Calculated properties

1. Li2Al2TiSi3O12 in P1: hybrid DFT (HSE06) theoretical energy band gap 4.88 eV
2. chalcopyrite BeCN2 in #122: hybrid DFT (HSE06) theoretical energy band gap 5.18 eV
3. Rb2PaTaO6 in #194: hybrid DFT (HSE06) theoretical energy band gap 4.39 eV
4. Hf7Ta14CuC14 in #148, no spin: DFT (r2SCAN) theoretical energy band gap 0.00 eV